| Compound | System | Theory | Remark | Harmonic normal-mode frequency [cm^-1] |
|---|---|---|---|---|
| low-cristobalite SiO2(101) (single-silanol coverage: 4.9 nm⁻²) | band of the skeletal bend at CH bonded to two C and Ir (mixed with the antisymmetric Ir-C stretch of CH bonded to two C and Ir; the lower in wavenumber of 2 such; one mode per cell) at the reacting site after the step O-H* + Ir(EtCp)(cod) → O-Ir(cod)* + EtCpH (cod = 1,5-cyclooctadiene), simulation cell of 1.6 nm² | rev-vdW-DF2 | such values missed their lab check in r2SCAN+rVV10; the product may have lower forms | 595 |